HISS gives Zn substituting for Ga neighboring Li substituting for Ga in hexagonal gallium mononitride (net spin 2 μB at charge -1 and 1 μB at charge -2) (remark: the pair isn't bound at some charges) a ΔQ (-1/-2) of 1.94 amu^½ Å and a ΔR_max between charge states -1 and -2 of 0.21 Å.

HSE predicts that H in an interstitial position neighboring Hf substituting for Al in α-aluminum(III) oxide (net spin 1 μB at charge -1 and 0 μB at charge -2, in a metastable form at charge -1) has a ΔQ (-1/-2) of 3.97 amu^½ Å and a ΔR_max between charge states -1 and -2 of 0.44 Å.